We ran MACE-MPA-0 (machine-learned potential) on TaSiC$_2$ (space group P6$_3$mc) and found that its shear modulus (Hill average) is 49.43 GPa, its Young's modulus (Hill average) is 134.8 GPa, its elastic constant C11 is 244.7 GPa, its elastic constant C12 is 108.1 GPa, its elastic constant C13 is 139.3 GPa and its elastic constant C33 is 225.3 GPa.
We ran PET-MAD-S 1.6+D3(BJ) (machine-learned potential) on ordered InSe$_{0.75}$S$_{0.25}$ (space group Cm) and found that its shear modulus (Hill average) is 16.10 GPa, its Young's modulus (Hill average) is 41.02 GPa and its Poisson's ratio (Hill average) is 0.274.
When Bi$_2$Sb$_2$Se$_3$S$_3$ (space group Cm) is calculated with SevenNet-l3i5+D3(BJ) (machine-learned potential), the shear modulus (Hill average) is 15.74 GPa, the Young's modulus (Hill average) is 40.62 GPa and the highest zone-centre vibration of the computed cell is 240.9 cm⁻¹.
When MoGeSi (space group I4mm) is calculated with MACE-MPA-0 (machine-learned potential), the shear modulus (Hill average) is 143.7 GPa, the Young's modulus (Hill average) is 344.2 GPa, the elastic constant C11 is 381.8 GPa, the elastic constant C12 is 116.4 GPa, the elastic constant C13 is 84.63 GPa and the elastic constant C33 is 372.1 GPa.
When In$_5$AlN$_4$As$_2$ (space group Cm) is calculated with PET-MAD-S 1.6 (machine-learned potential), the shear modulus (Hill average) is 40.42 GPa, the Young's modulus (Hill average) is 106.9 GPa and the highest zone-centre vibration of the computed cell is 669.3 cm⁻¹.
When LaLu$_3$O$_4$Cl$_4$ (space group I4mm) is calculated with SevenNet-l3i5 (machine-learned potential) (remark: doubtful: it relaxed to a cell whose proportions differ from the given one's by over 8%), the shear modulus (Hill average) is 17.83 GPa, the Young's modulus (Hill average) is 47.88 GPa, the highest zone-centre vibration of the computed cell is 595.7 cm⁻¹, the energy of mixing from LaOCl and LuOCl in the P4/nmm structure is 25.90 meV/atom and the Poisson's ratio (Hill average) is 0.343.
When PbGe5 (space group C2/m) is calculated with PET-OMat-S (machine-learned potential), the shear modulus (Hill average) is 26.43 GPa and the Young's modulus (Hill average) is 66.64 GPa.
When Fe$_3$CoPdNi (space group Cm) is calculated with PET-OMat-S (machine-learned potential), the shear modulus (Hill average) is 60.02 GPa, the Young's modulus (Hill average) is 159.3 GPa, the Poisson's ratio (Hill average) is 0.327, the longitudinal speed of sound in a polycrystal is 5.120 km/s, the transverse speed of sound in a polycrystal is 2.594 km/s and the elastic Debye temperature is 376.6 K.
We ran MACE-MPA-0 (machine-learned potential) on Ti$_3$GeN$_4$O$_2$ (space group P1) and found that its shear modulus (Hill average) is 28.60 GPa, its Young's modulus (Hill average) is 73.80 GPa, its highest zone-centre vibration of the computed cell is 706.5 cm⁻¹, its energy of mixing from Ti2N2O and Ge2N2O in the Cmc21 structure is 35.68 meV/atom, its Poisson's ratio (Hill average) is 0.290 and its longitudinal speed of sound in a polycrystal is 5.579 km/s.
When Hf$_2$CoCuGe$_2$ (space group R3m) is calculated with PET-OMat-S (machine-learned potential), the shear modulus (Hill average) is 73.35 GPa, the Young's modulus (Hill average) is 185.7 GPa, the elastic constant C11 is 229.9 GPa, the elastic constant C12 is 84.55 GPa, the elastic constant C13 is 82.46 GPa and the elastic constant C33 is 232.0 GPa.
When Ta$_3$Co$_2$WMo$_3$ (space group R3) is calculated with EAM (force field), the shear modulus (Hill average) is 76.60 GPa, the Young's modulus (Hill average) is 202.5 GPa, the highest zone-centre vibration of the computed cell is 225.9 cm⁻¹ and the energy of mixing from TaWMo and TaCoMo in the P3m1 structure is -13.20 meV/atom.
When AgCuIn$_4$ (space group I422) is calculated with PET-MAD-S 1.6 (machine-learned potential), the shear modulus (Hill average) is 14.00 GPa, the Young's modulus (Hill average) is 38.99 GPa, the elastic constant C11 is 84.65 GPa, the elastic constant C12 is 45.84 GPa, the elastic constant C13 is 48.14 GPa and the elastic constant C33 is 90.08 GPa.
We ran MACE-MPA-0 (machine-learned potential) on cubic scandium nitride and found that its shear modulus (Hill average) is 164.4 GPa, its Young's modulus (Hill average) is 383.9 GPa, its elastic constant C11 is 387.9 GPa, its elastic constant C12 is 94.85 GPa, its elastic constant C44 is 177.5 GPa and its Poisson's ratio (Hill average) is 0.168.
When Al5P3Sb2 (space group I-4m2) is calculated with PET-OMat-S+D3(BJ) (machine-learned potential), the shear modulus (Hill average) is 35.08 GPa, the Young's modulus (Hill average) is 90.41 GPa, the elastic constant C11 is 127.4 GPa, the elastic constant C12 is 30.74 GPa, the elastic constant C13 is 56.34 GPa and the elastic constant C33 is 99.50 GPa.
When Mg$_2$LiNi$_3$In$_2$ (space group P$\bar{4}$m2) is calculated with SevenNet-l3i5 (machine-learned potential), the shear modulus (Hill average) is 23.29 GPa, the Young's modulus (Hill average) is 64.21 GPa, the highest zone-centre vibration of the computed cell is 387.3 cm⁻¹, the energy of mixing from MgNi2In and MgLi2In in the Fm-3m structure is -22.21 meV/atom, the Poisson's ratio (Hill average) is 0.379 and the longitudinal speed of sound in a polycrystal is 4.366 km/s.
We ran SevenNet-l3i5 (machine-learned potential) on ThAsTe (space group P4/nmm) and found that its shear modulus (Hill average) is 23.58 GPa, its Young's modulus (Hill average) is 63.32 GPa, its elastic constant C11 is 98.26 GPa, its elastic constant C12 is 53.69 GPa, its elastic constant C13 is 52.03 GPa and its elastic constant C33 is 92.97 GPa.
We ran SevenNet-l3i5 (machine-learned potential) on MgBiSbO$_6$ (space group P4$_2$nm) and found that its shear modulus (Hill average) is 66.91 GPa, its Young's modulus (Hill average) is 171.9 GPa, its highest zone-centre vibration of the computed cell is 670.9 cm⁻¹, its energy of mixing from MgBi2O6 and MgSb2O6 in the P42/mnm structure is 3.413 meV/atom, its Poisson's ratio (Hill average) is 0.284 and its longitudinal speed of sound in a polycrystal is 5.784 km/s.
When Al$_2$NP (space group R3m) is calculated with PBE+D3(BJ), the shear modulus (Hill average) is 52.97 GPa, the Young's modulus (Hill average) is 138.2 GPa, the elastic constant C11 is 187.3 GPa, the elastic constant C12 is 82.13 GPa and the elastic constant C13 is 60.83 GPa.
We ran SevenNet-l3i5 (machine-learned potential) on FePtNi2 (space group Pmmm) and found that its shear modulus (Hill average) is 61.31 GPa, its Young's modulus (Hill average) is 166.5 GPa, its Poisson's ratio (Hill average) is 0.358, its longitudinal speed of sound in a polycrystal is 4.734 km/s, its transverse speed of sound in a polycrystal is 2.225 km/s and its elastic Debye temperature is 322.6 K.
We ran PET-MAD-S 1.6 (machine-learned potential) on AlInPSb (space group Cm) and found that its shear modulus (Hill average) is 28.79 GPa, its Young's modulus (Hill average) is 74.00 GPa, its highest zone-centre vibration of the computed cell is 405.9 cm⁻¹, its energy of mixing from In2PSb and Al2PSb in the Cm structure is 18.98 meV/atom, its Poisson's ratio (Hill average) is 0.285 and its Vickers hardness (empirical estimate) is 4.348 GPa.
We ran SevenNet-l3i5 (machine-learned potential) on ScInO3 (space group R32) and found that its shear modulus (Hill average) is 64.43 GPa, its Young's modulus (Hill average) is 170.8 GPa, its elastic constant C11 is 268.3 GPa, its elastic constant C12 is 141.3 GPa, its elastic constant C13 is 111.7 GPa and its elastic constant C33 is 218.8 GPa.
When In$_2$Al$_2$PAs$_3$ (space group Amm2) is calculated with DFT (PBEsol), the shear modulus (Hill average) is 33.54 GPa and the Young's modulus (Hill average) is 86.16 GPa.
When CsKNa$_8$Ba$_2$ (space group P3m1) is calculated with PET-MAD-S 1.6 (machine-learned potential), the shear modulus (Hill average) is 3.34 GPa, the Young's modulus (Hill average) is 8.62 GPa, the highest zone-centre vibration of the computed cell is 129.0 cm⁻¹, the energy of mixing from KNa4Ba and CsNa4Ba in the P-6m2 structure is 0.175 meV/atom, the Poisson's ratio (Hill average) is 0.291 and the longitudinal speed of sound in a polycrystal is 2.534 km/s.
We ran PET-MAD-S 1.6+D3(BJ) (machine-learned potential) on In$_3$AlGa$_2$N$_6$ (space group Cm) and found that its shear modulus (Hill average) is 78.61 GPa, its Young's modulus (Hill average) is 204.1 GPa, its highest zone-centre vibration of the computed cell is 702.3 cm⁻¹ and its energy of mixing from InGaN2 and InAlN2 in the Cm structure is 6.168 meV/atom.